Computed values

Within HSE06, Hg3 S4 Zn1 in P-43m (remark: doubtful: it includes the strain energy of another functional's geometry) is found to have an excess enthalpy over a mechanical mixture of F-43m ZnS and F-43m HgS of 10.82 meV/atom. Within r²SCAN, ZnHgS2 in P-4m2 is found to have an excess enthalpy over a mechanical mixture of F-43m ZnS and F-43m HgS of 19.09 meV/atom.